Calculated properties

[DD-PBE0 on HSE06 geometries] β-silicon nitride, Ti interstitial, charge +1, spin 3/2, about S6 symmetry, nucleus: Si with 4 N at 1.73 to 1.74 Å, 5.75 Å from the atom with the most spin, mean of 6 alike: spin density integrated over the atom's Voronoi cell = 0.001 electrons
[HSE06] low quartz (silica), Si vacancy defect adjacent to a H interstitial, charge +1, spin 1, about C1 symmetry, nucleus: Si with 4 O at 1.61 to 1.70 Å, 3.7 Å from the atom with the most spin: spin density integrated over the atom's Voronoi cell = 0.000 electrons
[HSE06] c-silicon, Hf interstitial, charge +2, spin 1, about C3v symmetry, nucleus: Si with 4 Si at 2.34 to 2.45 Å and 1 Hf at 2.85 Å, 2.85 Å from the atom with the most spin, mean of 3 alike (remark: the ground state is unsure): spin density integrated over the atom's Voronoi cell = 0.125 electrons, atomic s spin population ρs (PAW sphere) = 0.002 electrons, p-projected spin magnetization within the atom's PAW sphere = 0.039 electrons, d contribution to the site's PAW-sphere spin magnetisation = 0.001 electrons
[DD-PBE0 on HSE06 geometries] monoclinic HfO2 (space group P21/c), interstitial Ni, charge -1, spin 1/2, about C1 symmetry, nucleus: Hf with 7 O at 2.06 to 2.32 Å and 1 Ni at 2.56 Å, 2.56 Å from the atom with the most spin (remark: this charge is never the stable one): spin density integrated over the atom's Voronoi cell = 0.098 electrons
[r2SCAN on HSE06 geometries] 3C-SiC (space group F-43m), interstitial Si, 3C polytype, charge +1, spin 1/2, about Cs symmetry, nucleus: Si with 3 C at 1.75 to 1.95 Å and 4 Si at 2.14 to 2.48 Å, part of the defect and with the most spin (remark: this charge is never the stable one; the state is in doubt): spin density integrated over the atom's Voronoi cell = 0.333 electrons
[PBEsol on HSE06 geometries] sinoite (disilicon dinitride oxide), Si-site Fe, charge -1, spin 5/2, about C1 symmetry, nucleus: Si with 1 O at 1.58 Å and 3 N at 1.73 to 1.74 Å, 3.18 Å from the atom with the most spin: spin density integrated over the atom's Voronoi cell = 0.020 electrons
[DD-PBE0 on HSE06 geometries] anatase (titanium dioxide), Ti-site Fe, charge +1, spin 3/2, about D2d symmetry, nucleus: Fe with 6 O at 1.85 to 1.86 Å, part of the defect and with the most spin (remark: a lower, rearranged state exists): spin density integrated over the atom's Voronoi cell = 2.650 electrons
[PBEsol on HSE06 geometries] zinc-blende Si0.5Ge0.5, Si-site Cu, an ordered alloy, charge 0, spin 1/2, about Cs symmetry, nucleus: Si with 4 Ge at 2.40 to 2.41 Å, 2.4 Å from the atom with the most spin (remark: not the lowest state that a search found; not HSE06's ground state; probably depends on the cell's size; a mean over unlike nuclei or directions; sensitive to the k-mesh): spin density integrated over the atom's Voronoi cell = 0.031 electrons